| crystal | method | remark | dissociation energy at 0 K [eV] |
|---|---|---|---|
| the gas-phase dissociation BiPh2⁺ → BiPh + Ph⁺ | ωB97M-V//ωB97X-D3(BJ) | not checked against measurements | 3.61 |